{"compound": "MgO", "space_group": "Fm-3m", "system": "Ga on Mg's site next to a vacancy of Mg, charge +2, spin 3/2, about C2v symmetry, nucleus: O with 5 Mg at 2.13 to 2.23 Å, with the most spin, mean of 2 alike", "method": "DD-PBE0 on HSE06 geometries", "isotropic ¹⁷O hyperfine coupling a [MHz]": -17.1, "axial ¹⁷O hyperfine coupling b (A∥ = a + 2b) [MHz]": -40.1, "quadrupole coupling eQVzz/h of ¹⁷O [MHz]": -15.2, "net spin on the atom (in its Voronoi cell) [electrons]": 0.814}
{"compound": "amorphous phase of In-Ga-Zn-O with 5:1:6 cation stoichiometry", "system": "Zn atom (bonded to 4 O at 1.91 to 1.97 Å), defect-free, melt-quenched sample 5", "method": "r2SCAN", "remark": "such values missed their lab check; a learned potential made the glass", "quadrupole coupling C_Q of ⁶⁷Zn [MHz]": 13.1, "field-gradient asymmetry η": 0.65}
{"compound": "rock-salt MgO with 2 Ga in place of Mg and 2 Li in place of Mg in a 16 f.u. cell", "system": "lowest-energy arrangement identified, zero stress, space group P4/mmm", "method": "PBEsol", "remark": "not checked against measurements", "lowest zone-center optical phonon (32-atom cell, no LO-TO splitting) [cm-1]": 168, "highest zone-center optical phonon (32-atom cell, no LO-TO splitting) [cm-1]": 594}
{"compound": "surface-fluorinated monoclinic HfO₂(-111) (F areal density 18.3 nm⁻²)", "system": "one impact of a neutral 25 eV F atom, θ = 0°, impact point 0.1 Å from the uppermost Hf atom, impact parameter 0.54 Å to an F at +1.8 Å and 0.10 Å to an Hf at 0 Å relative to the top, Ts = 0 K, depth positive below the highest host atom, negative above", "method": "r²SCAN molecular dynamics", "remark": "one trajectory, not a mean", "kinetic energy of the slab (at 0.6 fs) [eV]": 0.00, "kinetic energy of the slab (at 4.5 fs) [eV]": 0.00, "kinetic energy of the slab (at 8.5 fs) [eV]": 0.01, "kinetic energy of the slab (at 12.9 fs) [eV]": 1.63, "kinetic energy of the slab (at 14.4 fs) [eV]": 4.03, "kinetic energy of the slab (at 19.7 fs) [eV]": 14.11}
{"compound": "monolayer graphene in vacuum", "system": "one impact of a neutral 25 eV Cl atom, perpendicular impact on a slab at 0 K, lateral offsets of 1.10 and 1.11 Å from two uppermost C atoms, depth positive below the highest host atom and negative above", "method": "r²SCAN molecular dynamics", "remark": "one trajectory, not a mean", "kinetic energy of the slab (at 52.9 fs) [eV]": 9.82, "kinetic energy of the slab (at 73 fs) [eV]": 12.97, "kinetic energy of the slab (at 90 fs) [eV]": 11.53, "kinetic energy of the slab (at 131.9 fs) [eV]": 13.04}
{"compound": "IrO₂", "space_group": "P4₂/mnm", "system": "zirconium diffusion by exchange with a vacancy, Ir-substitutional, in a pair with V_Ir, rich limits at Δμi = 0 or zero vacancy formation energy, whichever is reached first, without other compounds", "method": "RPBE on r²SCAN geometries", "remark": "the same calculation in r2SCAN missed its lab check; a structure wasn't relaxed in its final electronic state; diffusion in real samples may be far faster", "activation energy of diffusion with equilibrium vacancies (Ir-rich) [eV]": 6.25, "activation energy of diffusion with equilibrium vacancies (O-rich) [eV]": 4.43}
{"compound": "hexagonal BN", "system": "carbon–magnesium defect pair (C_B–Mg_B), at the measured lattice, charge +1, spin 1/2, about C1 symmetry, nucleus: C with 3 N at 1.31 to 1.40 Å, part of the defect, 4.02 Å from the atom with the most spin", "method": "HSE06", "isotropic ¹³C hyperfine coupling a [MHz]": -0.01, "axial ¹³C hyperfine coupling b (A∥ = a + 2b) [MHz]": -0.48, "net spin on the atom (in its Voronoi cell) [electrons]": -0.001}
{"compound": "bare β-Si3N4(0001)", "system": "F atom (in F3W; bonded to W, and to Si of the surface) of the adsorbed product of the step WF5* → WF4* + F* (earlier: WF6 dissociates at its bond to F), coverage 0.67 per nm²", "method": "r²SCAN+rVV10", "remark": "the surface is metastable, as it has a lower form; the product may have lower forms", "bond length F-W [Å]": 2.47, "bond length F-Si (to the surface) [Å]": 1.60, "height above the adsorbate-free surface's top heavy atom [Å]": 1.0}